Relaxed structures from a DFT study of Se on N's site at the threading mixed (a+c) dislocation in GaN (P63mc)

They can include metastable forms and reference structures, such as a clean host or a free molecule. Learned potentials proposed many of the starting structures, and made any amorphous part.

The defect in the dipole's cell (Ga336N335Se, charge +1), relaxed in r2SCAN:
672
Lattice="19.2073 -19.3712 2.4399 18.9034 19.3712 -3.2153 0 0 10.3674" pbc="T T T"
N 21.72 9.212 -1.765
N 16.98 11.992 -1.826
N 23.355 11.99 -1.777
N 20.195 11.978 -1.728
N 15.618 14.84 -1.672
Ga 13.693 10.122 -1.556
N 18.816 14.76 -1.593
N 21.972 14.757 -1.604
Ga 28.041 7.446 -1.508
Ga 26.456 10.159 -1.367
N 20.676 17.54 -1.387
N 17.513 17.585 -1.369
Ga 16.909 10.108 -1.253
Ga 15.384 12.939 -1.252
Ga 24.914 7.422 -1.2
Ga 23.311 10.154 -1.168
Ga 24.956 12.913 -1.171
Ga 26.615 4.717 -1.131
Ga 18.552 7.345 -1.134
Ga 21.76 7.385 -1.08
Ga 20.131 10.126 -1.129
Ga 18.613 12.891 -1.081
Ga 21.803 12.903 -1.062
Ga 20.329 4.613 -0.916
Ga 23.502 4.651 -0.944
Ga 17.286 15.712 -0.914
Ga 20.434 15.677 -0.889
Ga 28.587 2.09 -0.798
Ga 25.433 1.93 -0.712
Ga 19.143 18.467 -0.66
Ga 35.389 1.028 -0.577
Ga 32.217 1.267 -0.578
Ga 19.127 1.826 -0.634
Ga 22.281 1.871 -0.648
Ga 30.314 -0.512 -0.486
Ga 24.168 -0.876 -0.357
Ga 27.282 -0.755 -0.38
N 32.565 4.781 -0.371
N 7.087 4.638 -0.279
Ga 12.851 0.539 -0.128
Ga 34.173 3.797 -0.097
N 10.36 4.574 -0.113
N 8.857 7.385 -0.075
Ga 9.894 0.842 0.036
Ga 29.124 -3.371 0.09
Ga 3.598 0.926 0.075
Ga 6.753 0.914 0.052
N 10.513 10.188 0.069
N 12.118 7.318 0.215
Ga 16.771 -3.799 0.304
Ga 5.454 3.696 0.271
Ga 8.662 3.663 0.334
N 29.55 4.799 0.265
N 13.722 4.405 0.402
Ga 7.204 6.462 0.448
N 27.978 7.469 0.431
N 13.738 10.144 0.419
Ga 11.932 3.57 0.558
Ga 10.426 6.406 0.635
N 15.335 7.273 0.594
N 26.408 10.182 0.576
N 12.199 -4.777 0.721
Ga 31.185 4.089 0.717
N 24.891 7.417 0.745
N 16.927 10.118 0.715
N 15.409 12.965 0.716
Ga 15.387 -6.589 0.824
Ga 31.262 -6.473 0.768
N 26.589 4.69 0.81
N 18.568 7.329 0.829
N 20.125 10.133 0.828
N 23.285 10.166 0.781
N 24.906 12.947 0.777
N 10.643 -7.442 0.883
N 17.125 4.503 0.924
Ga 29.603 6.607 0.883
N 21.76 7.375 0.873
Ga 12.077 9.189 0.858
N 18.599 12.917 0.879
N 21.769 12.929 0.891
N 20.355 4.582 1.043
N 23.514 4.626 1.007
Ga 13.675 6.28 1.017
N 17.212 15.739 1.04
N 33.574 -1.585 1.113
Ga 28.02 9.272 1.061
Ga 13.764 11.98 1.085
N 20.376 15.712 1.063
N 7.559 -7.392 1.242
Ga 13.838 -4.064 1.179
N 25.471 1.888 1.246
N 28.642 2.011 1.151
Ga 15.296 9.148 1.202
Ga 12.274 -6.587 1.331
N 9.236 -4.67 1.271
N 16.003 1.64 1.344
N 19.155 1.783 1.324
N 22.313 1.838 1.309
Ga 26.501 6.533 1.312
Ga 24.885 9.247 1.346
N 19.086 18.503 1.293
N 30.297 -0.525 1.435
N 35.398 1.066 1.38
N 32.252 1.335 1.359
Ga 28.189 3.84 1.402
Ga 16.958 6.391 1.408
Ga 18.525 9.191 1.421
Ga 16.973 11.965 1.397
Ga 10.692 -9.243 1.499
N 6.187 -4.612 1.51
Ga 33.412 -3.429 1.456
Ga 23.371 6.48 1.52
Ga 21.728 9.221 1.467
Ga 20.187 11.969 1.499
Ga 23.359 11.988 1.457
Ga 15.579 14.786 1.511
N 11.209 -1.987 1.563
N 21.049 -0.96 1.638
N 24.197 -0.915 1.595
N 27.312 -0.809 1.565
Ga 15.598 3.51 1.58
Ga 20.192 6.448 1.552
Ga 18.779 14.742 1.621
Ga 21.95 14.744 1.626
N 8.077 -1.85 1.692
N 14.757 -1.363 1.696
N 17.883 -1.054 1.708
Ga 18.804 3.652 1.738
Ga 25.125 3.743 1.673
Ga 9.171 -6.507 1.784
N 4.928 -1.831 1.782
Ga 35.228 -0.798 1.824
N 12.831 0.569 1.8
Ga 21.988 3.701 1.76
N 34.144 3.872 1.836
Ga 20.648 17.521 1.84
Ga 10.838 -3.824 1.85
N 22.965 -3.707 1.903
N 26.114 -3.665 1.907
Ga 32.113 -0.572 1.928
Ga 17.486 17.553 1.859
N 19.835 -3.748 1.996
N 29.22 -3.464 1.981
N 3.618 0.947 2.029
N 6.775 0.941 2.005
N 9.908 0.884 1.986
Ga 23.946 0.959 2.021
Ga 27.127 1.064 1.968
Ga 30.362 1.493 2.032
N 23.081 -14.723 2.13
N 24.783 -6.464 2.127
Ga 7.789 -3.708 2.145
Ga 17.658 0.831 2.093
Ga 20.787 0.914 2.061
N 19.917 -14.71 2.205
N 24.825 -11.973 2.243
N 23.255 -9.23 2.24
N 21.598 -6.49 2.162
N 16.749 -3.882 2.239
Ga 14.651 0.577 2.244
Ga 33.864 2.023 2.159
N 5.476 3.719 2.228
N 21.63 -11.979 2.267
N 20.081 -9.25 2.347
N 26.472 -9.207 2.291
N 28.024 -6.405 2.258
Ga 4.672 -3.69 2.279
Ga 22.675 -1.835 2.35
Ga 25.829 -1.778 2.32
Ga 28.979 -1.62 2.3
N 8.693 3.699 2.296
N 16.79 -14.652 2.401
N 18.472 -11.968 2.434
N 18.455 -6.541 2.356
Ga 19.528 -1.883 2.419
Ga 12.882 -1.405 2.404
Ga 9.721 -1.002 2.39
N 7.222 6.477 2.406
Ga 16.378 -2.036 2.522
Ga 3.389 -0.917 2.519
Ga 6.548 -0.928 2.466
N 11.969 3.599 2.517
N 31.061 3.75 2.53
Ga 19.647 -18.433 2.564
N 16.927 -9.259 2.612
Ga 24.581 -4.588 2.614
N 10.461 6.426 2.601
Ga 21.491 -15.675 2.741
N 31.369 -6.348 2.746
Ga 21.441 -4.626 2.66
Ga 27.797 -4.486 2.673
Ga 11.571 1.7 2.716
Ga 8.399 1.818 2.732
Ga 5.233 1.852 2.726
N 15.33 -11.938 2.754
Ga 23.207 -7.378 2.813
N 15.328 -6.561 2.762
Ga 18.361 -4.687 2.84
Ga 2.075 1.856 2.76
N 29.542 6.535 2.82
N 12.112 9.189 2.833
Ga 18.356 -15.652 2.862
Ga 20.064 -12.91 2.947
Ga 23.221 -12.907 2.852
Ga 21.684 -10.155 2.927
Ga 24.857 -10.132 2.892
Ga 20.067 -7.414 2.933
Ga 26.405 -7.335 2.851
Ga 7.102 4.606 2.943
Ga 32.668 4.683 2.878
Ga 28.063 -10.13 3.013
N 13.78 -9.242 3.008
N 13.718 -3.774 2.995
N 13.736 6.295 2.995
N 27.97 9.239 3.002
N 13.752 12.03 3.046
Ga 18.542 -10.162 3.113
Ga 29.623 -7.301 3.099
Ga 10.364 4.526 3.1
Ga 8.834 7.353 3.143
Ga 16.937 -12.879 3.186
N 12.199 -11.897 3.2
Ga 16.954 -7.443 3.225
N 15.319 9.162 3.175
N 12.21 -6.528 3.27
Ga 15.304 -4.723 3.319
N 28.094 3.738 3.343
N 26.447 6.484 3.256
N 24.857 9.228 3.292
Ga 10.443 10.124 3.287
Ga 15.406 -10.144 3.445
N 10.634 -9.209 3.44
N 33.21 -3.548 3.375
N 16.982 6.378 3.373
Ga 12.078 7.284 3.425
N 18.533 9.195 3.382
N 21.719 9.212 3.419
N 16.974 11.997 3.364
N 23.355 11.99 3.407
N 15.535 3.522 3.518
Ga 29.693 4.744 3.509
N 20.181 6.427 3.508
N 23.338 6.447 3.469
N 20.195 11.979 3.456
N 15.613 14.842 3.469
Ga 13.827 -12.8 3.598
Ga 31.62 -4.606 3.587
N 25.064 3.684 3.619
Ga 13.753 4.411 3.637
Ga 13.688 10.129 3.646
N 18.818 14.76 3.579
N 21.973 14.757 3.577
Ga 13.833 -7.448 3.666
N 9.108 -6.464 3.726
N 18.762 3.622 3.696
N 21.94 3.658 3.714
Ga 28.04 7.446 3.675
N 10.738 -3.737 3.785
N 35.159 -0.803 3.77
Ga 15.299 7.277 3.808
Ga 26.456 10.159 3.816
N 20.674 17.541 3.795
N 17.507 17.587 3.82
Ga 12.262 -10.108 3.869
N 32.096 -0.589 3.861
N 27.077 0.987 3.93
Ga 16.907 10.111 3.933
Ga 15.372 12.947 3.938
Ga 12.349 -4.729 3.968
N 17.611 0.791 4.042
N 20.738 0.864 4.014
N 23.891 0.904 3.977
N 30.296 1.342 3.972
Ga 24.915 7.421 3.984
Ga 23.311 10.154 4.016
Ga 24.956 12.913 4.012
Ga 10.71 -7.419 4.128
N 7.716 -3.656 4.089
N 33.852 2.087 4.107
Ga 17.08 4.552 4.138
Ga 26.616 4.715 4.053
Ga 18.551 7.346 4.051
Ga 21.761 7.385 4.103
Ga 20.13 10.126 4.055
Ga 18.613 12.892 4.104
Ga 21.804 12.903 4.122
N 4.61 -3.648 4.228
N 14.613 0.55 4.176
Ga 23.504 4.648 4.24
N 22.631 -1.888 4.304
N 25.793 -1.838 4.279
N 28.949 -1.736 4.268
Ga 33.511 -1.684 4.317
N 12.825 -1.324 4.338
N 9.659 -0.947 4.349
Ga 20.33 4.613 4.268
Ga 17.317 15.713 4.292
Ga 20.44 15.678 4.294
N 19.48 -1.938 4.373
N 6.486 -0.879 4.421
Ga 28.592 2.086 4.387
N 19.661 -18.41 4.519
Ga 7.586 -7.39 4.483
Ga 9.266 -4.694 4.516
N 16.376 -2.116 4.471
N 3.331 -0.876 4.472
Ga 19.128 1.825 4.549
Ga 22.285 1.87 4.536
Ga 25.441 1.921 4.472
Ga 19.147 18.471 4.527
N 21.395 -4.669 4.61
N 24.561 -4.629 4.571
N 27.777 -4.576 4.647
Ga 35.368 1.001 4.598
Ga 32.21 1.258 4.599
Ga 15.98 1.715 4.567
N 21.503 -15.655 4.693
Ga 6.179 -4.625 4.747
Ga 30.316 -0.521 4.704
N 11.507 1.79 4.673
N 2.022 1.894 4.712
N 5.187 1.893 4.68
N 8.358 1.869 4.687
N 18.355 -15.625 4.809
N 23.227 -12.893 4.805
N 24.858 -10.132 4.849
N 23.184 -7.396 4.767
N 26.401 -7.362 4.815
N 18.284 -4.746 4.784
Ga 11.156 -2.074 4.798
Ga 24.179 -0.88 4.824
Ga 27.311 -0.791 4.8
N 32.57 4.782 4.812
N 20.053 -12.897 4.895
N 21.666 -10.155 4.877
N 20.02 -7.436 4.879
Ga 8.046 -1.883 4.92
Ga 14.728 -1.283 4.935
Ga 17.864 -0.993 4.931
Ga 21.028 -0.921 4.866
N 7.085 4.636 4.904
N 28.074 -10.148 4.976
N 29.626 -7.384 5.049
Ga 4.899 -1.851 5.011
N 16.905 -12.86 5.126
N 18.505 -10.164 5.057
Ga 22.948 -3.674 5.132
Ga 26.11 -3.628 5.127
Ga 12.851 0.539 5.056
Ga 34.173 3.789 5.085
N 10.36 4.575 5.071
N 8.854 7.381 5.109
N 16.884 -7.476 5.166
Ga 19.825 -3.709 5.23
Ga 29.283 -3.518 5.198
Ga 9.893 0.842 5.22
Ga 6.751 0.914 5.235
Ga 18.133 -17.48 5.281
N 15.186 -4.816 5.254
Ga 3.593 0.925 5.258
N 10.496 10.178 5.26
Ga 23.114 -14.75 5.361
Ga 19.966 -14.745 5.442
N 15.348 -10.165 5.386
Ga 21.593 -6.464 5.394
Ga 24.758 -6.438 5.352
N 31.039 -4.567 5.385
N 29.549 4.801 5.448
N 12.119 7.324 5.398
N 13.757 -12.849 5.537
Ga 21.656 -11.99 5.501
Ga 24.829 -11.985 5.469
Ga 23.255 -9.22 5.47
Ga 26.446 -9.208 5.512
Ga 27.963 -6.397 5.471
Ga 16.773 -3.799 5.487
Ga 5.452 3.695 5.455
Ga 8.661 3.663 5.517
Ga 16.862 -14.701 5.642
Ga 20.105 -9.24 5.584
N 13.757 -7.485 5.605
Ga 18.476 -6.512 5.597
N 13.722 4.409 5.586
Ga 7.202 6.459 5.632
N 27.978 7.469 5.615
N 13.717 10.199 5.616
Ga 18.522 -11.985 5.674
Ga 11.932 3.572 5.742
N 12.199 -10.141 5.807
Ga 31.21 -6.536 5.806
Ga 10.426 6.408 5.818
N 15.328 7.288 5.779
N 26.409 10.182 5.76
Ga 16.974 -9.269 5.855
N 12.199 -4.777 5.905
Ga 31.187 4.098 5.895
N 24.891 7.416 5.929
N 16.924 10.126 5.897
N 15.39 12.992 5.904
Ga 15.395 -11.974 5.996
Ga 15.387 -6.589 6.008
N 26.59 4.689 5.994
N 18.566 7.333 6.013
Ga 12.076 9.199 6.042
N 20.124 10.131 6.011
N 23.285 10.164 5.965
N 24.907 12.946 5.96
N 10.643 -7.442 6.067
N 17.123 4.508 6.107
Ga 29.603 6.608 6.066
N 21.76 7.374 6.056
N 18.6 12.915 6.062
N 21.771 12.927 6.075
N 20.355 4.583 6.227
N 23.515 4.624 6.19
Ga 13.675 6.286 6.201
Ga 28.02 9.272 6.245
N 17.286 15.736 6.241
N 20.402 15.712 6.246
Ga 13.838 -9.272 6.252
N 33.559 -1.552 6.252
N 28.65 2.009 6.338
Ga 13.691 12.087 6.265
Ga 12.268 -11.935 6.444
N 7.559 -7.392 6.425
Ga 13.839 -4.064 6.362
N 25.476 1.883 6.429
Ga 15.283 9.174 6.381
Ga 12.274 -6.587 6.515
N 9.236 -4.67 6.455
N 32.254 1.336 6.54
N 16.003 1.641 6.527
N 19.155 1.784 6.507
N 22.315 1.838 6.492
Ga 26.501 6.533 6.496
Ga 24.886 9.246 6.53
N 19.106 18.51 6.477
N 30.313 -0.539 6.626
N 35.398 1.077 6.553
Ga 28.19 3.84 6.585
Ga 16.954 6.399 6.59
Ga 18.521 9.195 6.604
Ga 16.959 11.975 6.574
Ga 23.36 11.986 6.641
Ga 10.691 -9.243 6.683
N 6.187 -4.611 6.693
N 11.209 -1.987 6.746
N 27.322 -0.828 6.746
Ga 20.191 6.449 6.735
Ga 23.371 6.48 6.703
Ga 21.728 9.22 6.65
Ga 20.186 11.966 6.682
Ga 15.618 14.81 6.729
Ga 33.627 -3.346 6.777
N 21.052 -0.96 6.821
N 24.202 -0.916 6.778
Ga 15.598 3.512 6.763
Ga 18.817 14.737 6.817
Ga 21.964 14.742 6.811
N 8.077 -1.85 6.876
N 14.758 -1.362 6.88
N 17.885 -1.054 6.892
Ga 18.803 3.654 6.922
Ga 21.988 3.701 6.944
Ga 25.127 3.741 6.856
Ga 9.171 -6.507 6.967
Ga 10.838 -3.824 7.034
N 4.927 -1.831 6.965
Ga 35.232 -0.776 7.016
N 12.832 0.57 6.984
N 34.144 3.874 7.018
Ga 20.66 17.521 7.024
Ga 17.505 17.56 7.037
N 22.973 -3.705 7.086
N 26.138 -3.66 7.087
Ga 32.121 -0.561 7.135
Ga 27.133 1.06 7.146
N 18.076 -17.445 7.232
N 19.839 -3.747 7.179
N 29.272 -3.507 7.172
N 3.617 0.948 7.212
N 6.774 0.942 7.189
N 9.907 0.885 7.17
Ga 20.788 0.914 7.244
Ga 23.947 0.959 7.205
Ga 30.378 1.526 7.226
N 23.079 -14.724 7.314
N 21.598 -6.489 7.345
N 24.784 -6.462 7.311
Ga 7.789 -3.708 7.328
Ga 17.658 0.832 7.276
Ga 33.866 2.026 7.345
N 19.912 -14.716 7.389
N 24.824 -11.974 7.427
N 23.254 -9.23 7.424
N 28.016 -6.407 7.44
N 16.751 -3.882 7.422
Ga 14.651 0.578 7.427
N 5.477 3.721 7.412
N 21.628 -11.981 7.451
N 20.081 -9.25 7.531
N 26.469 -9.209 7.474
N 18.456 -6.54 7.539
Ga 4.674 -3.69 7.462
Ga 22.676 -1.834 7.533
Ga 25.826 -1.774 7.509
Ga 28.979 -1.594 7.469
N 8.693 3.7 7.479
N 16.787 -14.657 7.584
N 18.471 -11.97 7.618
Ga 30.907 -4.459 7.564
Ga 19.529 -1.882 7.603
Ga 12.882 -1.404 7.587
Ga 9.721 -1.002 7.574
Ga 6.548 -0.927 7.65
N 7.225 6.482 7.591
Ga 19.639 -18.437 7.747
Ga 16.379 -2.036 7.706
Ga 3.39 -0.916 7.703
N 11.969 3.6 7.701
N 31.058 3.745 7.707
N 16.927 -9.259 7.796
N 31.261 -6.368 7.756
Ga 21.445 -4.625 7.843
Ga 24.584 -4.587 7.794
N 10.462 6.427 7.784
Ga 21.488 -15.677 7.924
N 15.332 -11.938 7.938
N 15.329 -6.56 7.946
Ga 27.747 -4.512 7.871
Ga 11.571 1.701 7.899
Ga 8.399 1.819 7.915
Ga 2.076 1.858 7.944
Ga 5.234 1.854 7.91
Ga 18.35 -15.661 8.044
Ga 23.219 -12.908 8.036
Ga 23.207 -7.377 7.998
Ga 26.399 -7.341 8.039
Ga 18.363 -4.687 8.024
N 29.543 6.535 8.004
N 12.115 9.187 8.014
Ga 20.062 -12.914 8.13
Ga 21.683 -10.155 8.111
Ga 24.855 -10.133 8.076
Ga 20.067 -7.414 8.117
Ga 7.104 4.609 8.127
Ga 32.667 4.679 8.063
Ga 28.056 -10.137 8.201
N 13.781 -9.242 8.191
N 13.719 -3.774 8.179
N 13.736 6.295 8.179
N 27.971 9.239 8.185
Ga 18.542 -10.163 8.297
Ga 29.621 -7.315 8.286
Ga 10.363 4.527 8.284
Ga 8.839 7.362 8.327
N 13.742 12.032 8.251
Ga 16.937 -12.882 8.369
N 12.201 -11.898 8.384
Ga 16.954 -7.443 8.408
N 26.447 6.486 8.439
N 15.325 9.159 8.352
N 12.211 -6.528 8.454
Ga 15.305 -4.723 8.502
N 28.094 3.742 8.525
N 24.857 9.229 8.476
Ga 10.461 10.147 8.47
Ga 15.407 -10.144 8.629
N 10.635 -9.209 8.623
N 33.533 -3.339 8.581
N 16.983 6.377 8.555
Ga 12.077 7.284 8.608
N 18.535 9.193 8.565
N 15.535 3.522 8.701
Ga 29.693 4.745 8.694
N 20.181 6.427 8.691
N 23.337 6.449 8.652
Ga 13.829 -12.799 8.782
Ga 13.834 -7.448 8.849
N 25.061 3.689 8.801
Ga 13.753 4.411 8.82
N 9.109 -6.464 8.91
N 18.762 3.623 8.879
N 21.939 3.659 8.897
N 10.74 -3.737 8.968
N 35.209 -0.739 8.96
Ga 15.301 7.276 8.988
Ga 12.263 -10.109 9.052
N 32.117 -0.574 9.067
N 27.063 1.004 9.104
Ga 12.351 -4.73 9.152
N 17.61 0.791 9.225
N 20.735 0.864 9.197
N 23.886 0.906 9.16
N 30.297 1.353 9.159
Ga 10.711 -7.42 9.312
N 7.72 -3.656 9.273
N 33.858 2.098 9.294
Ga 17.08 4.552 9.321
N 4.62 -3.648 9.411
N 28.902 -1.675 9.413
N 14.613 0.55 9.36
N 22.624 -1.887 9.486
N 25.78 -1.831 9.463
Ga 33.576 -1.644 9.511
N 12.825 -1.324 9.522
N 9.66 -0.947 9.532
N 19.477 -1.938 9.556
N 6.489 -0.879 9.604
N 19.66 -18.407 9.702
Ga 7.587 -7.39 9.667
Ga 9.268 -4.694 9.7
N 24.548 -4.63 9.749
N 16.375 -2.116 9.655
N 3.339 -0.874 9.655
N 21.39 -4.67 9.792
N 27.751 -4.557 9.818
Ga 15.979 1.715 9.751
N 21.504 -15.654 9.877
Ga 6.185 -4.626 9.931
N 11.507 1.79 9.857
N 2.029 1.898 9.896
N 5.191 1.894 9.863
N 8.36 1.869 9.871
N 18.355 -15.622 9.991
N 23.228 -12.891 9.989
N 24.864 -10.128 10.033
N 23.188 -7.396 9.951
N 26.417 -7.352 10.002
N 18.282 -4.747 9.967
Ga 11.156 -2.074 9.981
Ga 21.024 -0.921 10.05
N 20.053 -12.896 10.078
N 21.668 -10.154 10.06
N 20.021 -7.436 10.063
Ga 8.048 -1.883 10.104
Ga 14.728 -1.283 10.119
Ga 17.863 -0.993 10.115
N 18.505 -10.164 10.241
N 28.085 -10.133 10.164
Se 31.4 -4.233 10.227
Ga 4.905 -1.851 10.195
N 16.905 -12.859 10.309
N 29.684 -7.33 10.269
Ga 22.94 -3.674 10.318
Ga 26.078 -3.622 10.325
N 16.884 -7.477 10.35
N 15.185 -4.817 10.438
Ga 19.822 -3.709 10.414
Ga 18.135 -17.475 10.465
Ga 23.115 -14.748 10.545
Ga 24.762 -6.436 10.537
Ga 19.966 -14.744 10.625
N 15.348 -10.166 10.57
Ga 21.595 -6.464 10.578
N 13.756 -12.852 10.722
Ga 21.657 -11.989 10.685
Ga 24.832 -11.981 10.653
Ga 23.257 -9.22 10.654
Ga 26.452 -9.2 10.698
Ga 27.982 -6.376 10.665
Ga 16.861 -14.7 10.826
Ga 20.105 -9.241 10.768
N 13.757 -7.485 10.788
Ga 18.476 -6.513 10.781
Ga 18.522 -11.985 10.857
N 12.199 -10.142 10.991
Ga 16.973 -9.27 11.038
Ga 15.394 -11.975 11.18
Ga 13.838 -9.272 11.436
Ga 12.269 -11.935 11.628
N 18.092 -17.427 12.416
